Calculated properties

Formula  Symmetry  lab value  Functional  Result
monoclinic Pd2SnO6  C2/m  -  r²SCAN+rVV10  electron effective mass m* 1.30 m_e
YCu2AlSi  I4mm  -  DFT-r2SCAN  absorption cross section per particle volume (C_abs/V) for a small sphere immersed in water, 400 to 700 nm 18 μm²/μm³; absorption cross section per particle volume (C_abs/V) for a small sphere immersed in water, 700 to 1350 nm 7.5 μm²/μm³
monoclinic Rb2Hg3Sn2S8  P2_1/c  -  r²SCAN+rVV10  V/N 29 Å³ per atom
tetragonal MnAl  P4/nmm  MnAl (τ, P4/mmm): ordered moment = 1.94 μB (for Mn)  DFT-r2SCAN  largest magnetic moment from the spin density integrated over an atomic sphere 3.20 μ_B
orthorhombic CaCuZn3  Cmcm  -  DFT-r2SCAN  nearest-neighbour Cu–Cu distance 2.47 Å; shortest Cu–Zn distance 2.51 Å; nearest-neighbour Zn–Zn distance 2.52 Å; shortest Ca–Zn distance 3.00 Å
orthorhombic Li3InAs2  Ibam  -  DFT-r2SCAN  electron DOS mass mde 0.32 m_e; electron effective density of states (Nc) at 300 K 4.6e+18 cm^-3; splitting between the lowest and second-lowest conduction bands 1.04 eV; mh* 0.49 m_e; hole density-of-states effective mass 1.7 m_e; effective density of states for holes at T = 300 K 5.4e+19 cm^-3
tetragonal Ta4MoRh  P4/mmm  -  DFT-r2SCAN  Mo-site Vzz 0.48 ×10²¹ V/m²; (Vxx − Vyy)/Vzz at the Mo site 0.00; modulus of the molybdenum nuclear quadrupole coupling e²Qq/h 0.253 MHz; highest pure quadrupole resonance frequency of molybdenum 0.076 MHz; Rh-site Vzz -9.19 ×10²¹ V/m²; (Vxx − Vyy)/Vzz at the Rh site 0.00
tetragonal CaAu2Ga2  I4/mmm  -  DFT-r2SCAN  intensity reflection coefficient at 450 nm 65 %; intensity reflection coefficient at 550 nm 74 %; intensity reflection coefficient at 633 nm 75 %; intensity reflection coefficient at 650 nm 74 %